[PBEsol] Ti₆InBi in Amm2: bulk modulus B = 116 GPa
[r2SCAN] YB12 in Fm-3m: bulk modulus B = 223 GPa